DFT results

compound, space group, system, functional, remark, result, measured
ordered Zr0.5Ti0.5Si0.5Ge0.5, "Pmm2, orthorhombic", -, PBEsol, doubtful, avg. Fermi velocity v_F 3.736 10⁵ m/s, -
GaSnAs2, R-3m, at 7.5 GPa, PBEsol, doubtful, avg. Fermi velocity v_F 9.973 10⁵ m/s, -
FePtNi, "I4mm, tetragonal", -, PBEsol, -, avg. Fermi velocity v_F 2.893 10⁵ m/s; maximum atom-resolved spin moment 2.970 μB, -
rock-salt SnP, -, -, PBEsol, doubtful, avg. Fermi velocity v_F 13.92 10⁵ m/s, -
Ag, Fm-3m, -, PBE, -, avg. Fermi velocity v_F 14.10 10⁵ m/s, -
Hf2NiCu, "Amm2, orthorhombic", +1.6% biaxial strain in the (010) plane, WC, -, avg. Fermi velocity v_F 2.172 10⁵ m/s; E_strain 5.612 meV per atom; avg. in-plane stress (+ = tension) 3.226 GPa, -
LaAlGe, P-6m2, -, PBE, -, avg. Fermi velocity v_F 3.685 10⁵ m/s, -
NaZn2, P6/mmm, -, PW91, doubtful, avg. Fermi velocity v_F 9.112 10⁵ m/s, -
ordered PtGe0.5Si0.5, "P4/mmm, tetragonal", on the lattice of Ru2GeSi, PBE, doubtful, avg. Fermi velocity v_F 9.780 10⁵ m/s, -
NiCu, Cmmm, at 12 GPa, PBE, -, avg. Fermi velocity v_F 3.392 10⁵ m/s, -
ordered Ga0.25Al0.75, "Cmmm, orthorhombic", -, PBEsol, doubtful, avg. Fermi velocity v_F 11.31 10⁵ m/s, -
InGaNSb, "P3m1, trigonal", +1% biaxial strain in the (0001) plane, PBE, doubtful, avg. Fermi velocity v_F 4.095 10⁵ m/s, -
delta2-MoN, -, -, revTPSS, doubtful, avg. Fermi velocity v_F 3.622 10⁵ m/s, -
hcp Ni, -, -, PBE, doubtful, avg. Fermi velocity v_F 1.921 10⁵ m/s, -
rock-salt EuS, -, -0.8% uniaxial strain along [111], PBE, -, "avg. Fermi velocity v_F 1.461 10⁵ m/s; maximum atom-resolved spin moment 6.562 μB; E_strain 0.473 meV per atom; uniaxial stress (+ tensile, − compressive) -0.597 GPa", -
WNi, "P4/mmm, tetragonal", -1.2% biaxial strain in the (001) plane, PBEsol, -, avg. Fermi velocity v_F 3.951 10⁵ m/s; E_strain 4.520 meV per atom; avg. in-plane stress (+ = tension) -4.415 GPa, -
CdSe, Fm-3m, -, PBEsol, -, avg. Fermi velocity v_F 4.424 10⁵ m/s; Hill-averaged shear modulus G_H 30.72 GPa; Young's modulus (Voigt–Reuss–Hill average) 80.72 GPa; C11 125.3 GPa; C12 45.76 GPa; C44 25.82 GPa, "CdSe (P63mc): shear modulus 15.3 GPa, Young's modulus 42 GPa"
Au3In, "P-3m1, trigonal", -, rVV10, -, avg. Fermi velocity v_F 9.638 10⁵ m/s, -
NiPt, "P-6m2, hexagonal", -, PBE, doubtful, avg. Fermi velocity v_F 2.413 10⁵ m/s, -
dhcp Au, -, -, r2SCAN, doubtful, avg. Fermi velocity v_F 14.04 10⁵ m/s, -
BaSi, Cmcm, at 0.5 GPa, PBEsol, doubtful, avg. Fermi velocity v_F 3.016 10⁵ m/s, -
ordered Hf0.5Zr0.5N, "P-6m2, hexagonal", -, revTPSS, doubtful, avg. Fermi velocity v_F 4.764 10⁵ m/s, -
TiWN2, "P4/mmm, tetragonal", -, r2SCAN, doubtful, avg. Fermi velocity v_F 6.539 10⁵ m/s, -
L12 LaSn3, -, -, WC, -, avg. Fermi velocity v_F 6.221 10⁵ m/s, -